DFT results

Q: What does DFT (PBEsol) give for the monoclinic TiCoNi2Si2(100) surface (space group P2_1/m, No. 11) (11.4 Å slab)?
A: The calculated band gap is 0.00 eV.

Task: estimate the HSE06@PBE result for the cubic BAs(110) surface (6.8 Å slab).
Answer: calculated band gap 1.26 eV
When BAs (cubic, F-43m) is measured, the band gap is 2.1 eV (single crystal, (110) face, approximate, interior of cleaved surface, p-type, possible tip-induced band bending, scanning tunnelling spectroscopy).

Task: estimate the HSE12s+SOC result for a slab model of the (110) surface of TiMo2 (thickness ≈ 11 Å, Nb substituted for the outermost Ti).
Answer: calculated band gap 0.00 eV

Q: What does HISS+SOC give for the trigonal SrOs2O6(10-11) surface (space group P-31m, No. 162) (6.8 Å slab)?
A: The calculated band gap is 0.99 eV.

Task: estimate the HSE06 hybrid DFT result for the (100) surface of AgCu9 (space group C2/m) (12.1 Å film).
Answer: calculated band gap 0.00 eV

Task: estimate the DFT (PBEsol) result for a slab model of the (110) surface of BaCd (thickness ≈ 9 Å, Ca substituted for the outermost Ba).
Answer: calculated band gap 0.00 eV

Task: estimate the HSE12s result for a 2D sheet of monoclinic ordered W0.5Mo0.5S1.5Se0.5 (space group P2/m, No. 10) (2 layers thick).
Answer: calculated band gap 1.82 eV

Task: estimate the DFT (PBEsol) result for the trigonal ordered Mg0.5Cd0.25Zn0.25Se(11-20) surface (space group P3m1, No. 156) (6.3 Å slab).
Answer: calculated band gap 2.26 eV

Task: estimate the DFT-LDA result for a 2D sheet of monoclinic SbSe2 (space group C2/m, No. 12) (2 layers thick).
Answer: calculated band gap 0.76 eV

Q: What does HSE06 hybrid DFT give for the orthorhombic Ca2In3(100) surface (space group Fdd2, No. 43) (10.8 Å slab)?
A: The calculated band gap is 0.00 eV.

Task: estimate the DFT-LDA result for tetragonal Ba2YO3F (space group P4/nmm, No. 129).
Answer: calculated band gap 3.31 eV

Q: What does OFR2 give for the rhombohedral CaHfO3(10-11) surface (space group R-3, No. 148) (9.1 Å slab)?
A: The calculated band gap is 3.63 eV.

Q: What does HISS give for the tetragonal Cd2OSe(110) surface (space group I-42d, No. 122) (3.9 Å slab)?
A: The calculated band gap is 3.37 eV.

Task: estimate the HSE06 hybrid DFT result for a (110) film of MgAuSb (about 11 Å thick (on the ordered crystal's own axes), with Zn for the outermost Mg).
Answer: calculated band gap 0.00 eV

Task: estimate the rVV10 result for monoclinic NbWS3Se (space group Pm, No. 6).
Answer: calculated band gap 0.00 eV

Q: What does r2SCAN meta-GGA give for the hexagonal NbAu2(11-20) surface (space group P6/mmm, No. 191) (4.6 Å slab)?
A: The calculated band gap is 0.00 eV.